r²SCAN run on O vacancy with added H near the amorphous SiO2/amorphous InGaZnO4 interface, 2.2 Å into the a-InGaZnO4 from interface 1 (remark: one site in one model; a metastable level in HSE06; the glass itself may hold the carrier; the passivant doesn't stay bonded at the defect; includes a wider rearrangement of the stack; its depth differs with its charge; the same calculation in HSE06 missed its lab check) finished: thermodynamic transition level ε(+2/+1) relative to the valence band maximum of amorphous InGaZnO4 = 0.62 eV
r²SCAN run on an O vacancy with added N near the interface of amorphous Al2O3 on amorphous InGaZnO4, 2.5 Å into the amorphous InGaZnO4 from interface 2 (remark: one site in one model; the glass itself may hold the carrier; includes a wider rearrangement of the stack; the same calculation in HSE06 missed its lab check) finished: thermodynamic transition level ε(+2/-1) relative to the valence band maximum of amorphous InGaZnO4 = 1.09 eV